DFT results

transition-state theory on rev-vdW-DF2//r²SCAN+rVV10 (no better than guessing on published processes) predicts that the initial uptake of HfI4 after the inhibitor acetylacetone (enol) (100 Pa; a full layer wherever it stays) on clean W(110) vs. a-Si₃N₄, σ(NH₂) = 4.3 nm⁻², σ(NH) = 4.3 nm⁻² (precursor pressure of 10 Pa) (remark: this method missed its lab check on sticking probabilities; first steps on ideal surfaces, not a film's selectivity; one patch of a glass that a learned potential made; the limits are for a further step that takes 1 s or no time; the slab has a lower form; this approach missed its lab check on selectivity; uptake on Si3N4 may be too high) has a lower bound on the uptake rate on W(110) relative to that on Si₃N₄ at 350 °C, as log10 of -17.6 and an upper limit of the log10 uptake-rate ratio W(110)/Si₃N₄ at 350 °C of -15.3.